When monoclinic ordered Sn0.5Ge0.5S1.5Se0.5 (C2/m, #12) is calculated with r²SCAN, the lattice constant a is 12.53 angstrom, the b lattice parameter is 7.134 angstrom and the cell parameter along the c axis is 7.392 angstrom.
We ran revPBE on orthorhombic intermetallic TiNbAl4 (Amm2, #38) and found that its theoretical VBM–CBM gap is 0.00 eV.
When monoclinic ordered LiGeTa0.75Nb0.25O5 (Pm, #6) is calculated with GGA-PBEsol (remark: doubtful: it includes the strain energy of another functional's geometry), the E_f is -2.35 eV per atom.
We ran GGA-PBE on the (0 1 0) face of lautite (AsCuS) (d_slab = 7.7 Å) and found that its average nearest-neighbor distance is 2.259 angstrom, its vertical distance between the film's topmost and bottommost nuclei is 6.036 angstrom and its minimum nearest-neighbour distance is 2.227 angstrom.
When neutral Vac_Mg in hexagonal intermetallic MgGa3 (P63/mmc, #194) (cell size N_atoms = 24) is calculated with LDA (remark: doubtful), the density of states within about 0.4 eV of the Fermi energy is 0.409 states/eV per atom.
We ran GGA-PBE on neutral Pd_S (site 3 of 3) in monoclinic Ta2PdS6 (tantalum palladium sulfide) (C2/m, #12) (27-atom host supercell, chemical potentials taken from the elemental phases) (remark: doubtful: it includes the strain energy of another functional's geometry) and found that its E_form is 1.57 eV.
When Sb substituting for Te in Cd3SSeTe (P3m1) (1 in 4) is calculated with GGA-PBEsol (remark: doubtful: the moment doesn't fit the electron count, so bands are partly filled on this k-mesh), the total magnetization of the cell is 0.667 μ_B and the maximum site-projected spin moment is 0.141 μ_B.
We ran HSEsol on a thin film exposing the (001) face of BaAgO2 (barium silver oxide) (around 9 Å in thickness, indices relative to the ordered structure's axes, outermost Ba exchanged for K) and found that its theoretical VBM–CBM gap is 0.00 eV.
We ran rVV10 on a 2D sheet of rhombohedral Bi2GeSe4 (R3m, #160) (number of layers: 1) (remark: doubtful: the gap is so narrow that the bands may be crossed or inverted) and found that its theoretical lowest direct bandgap is 0.513 eV.
When Si_Ge (site 3 of 3) in a sheet of germanium phosphide (GeP) (site fraction 1/18) is calculated with HSE06+D3(BJ), the conduction band minimum below the vacuum level is 3.58 eV.
We ran GGA-PBEsol on In2GaAlAs4 (R3m) and found that its lattice constant a is 4.160 angstrom and its cell parameter along the c axis is 40.78 angstrom.
When the (0 1 0) face of orthorhombic zirconium ruthenium phosphide (d_slab = 7.7 Å) is calculated with GGA-PBEsol, the average nearest-neighbor distance is 2.464 angstrom, the vertical distance between the film's topmost and bottommost nuclei is 5.851 angstrom and the minimum nearest-neighbour distance is 2.293 angstrom.
When the (100) surface of theta-Al2Cu (I4/mcm) (15.2 Å film) is calculated with LDA, the work function Φ is 4.56 eV.
When the (0 0 1) face of trirutile-type magnesium tantalate (d_slab = 13.8 Å) is calculated with PBE0@PBE, the ionization potential is 9.11 eV.
When Al_Si (site 3 of 3) in trigonal C2SiTa (P3m1, #156) (x_Al = 11.1%) is calculated with GGA-PBE, the lattice constant a is 3.242 angstrom, the cell parameter along the c axis is 16.53 angstrom, the average distance from the dopant site to its 4 nearest neighbors is 2.055 angstrom and the relative change in mean atomic volume is 0.793 %.
When the (0 0 1) face of cubic ReSTe (F-43m, #216) (d_slab = 15.1 Å) is calculated with HSE, the work function Φ is 4.82 eV.